Compound & Symmetry & Method & Field gradient Vzz (K) [×10²¹ V/m²] & Field gradient's asymmetry (K) & Quadrupole coupling size (K) [MHz] & Highest NQR line (K) [MHz] \\
\hline
C₁₄H₆Dy₂K₂O₁₈ & P-1 & r²SCAN+rVV10 & 1.90 & 0.84 & 2.77 & 1.54 \\